Computed values

We ran HSE06+D3 on C2H6Cd [P21/c] and found that its a is 7.354 angstrom, its length of lattice vector b is 7.695 angstrom, its c lattice constant is 7.891 angstrom, its mass density is 2.427 g/cc, its mean NN distance is 1.207 angstrom and its β angle of the conventional unit cell is 119.2 °.
We ran r2SCAN+D4 on Cu2Ag7 [P-31m] and found that its mean density of states in a window of roughly ±0.2 eV centred on EF is 0.229 states/eV per atom.
When ScMnNS [P4/mmm] is calculated with DFT (r2SCAN), the E_f is -1.3 eV per atom.
When MgY5Mn3Ni3 [Imm2] (lattice parameters set to MgSc5Mn3Ni3 values) is calculated with HISS, the total magnetic moment per atom is 0.9 Bohr magnetons per atom.